Si dangling bond with C, C, N back bonds plus an extra S, near the interface of nitrided SiO2 and 4H-SiC(11-20), 0.7 Å into the 4H-SiC from interface 2; HSE (remark: one site in one model; a lower structure may be missing; this method missed its lab check); transition level above valence band of 4H-SiC (0/-1) 1.46 eV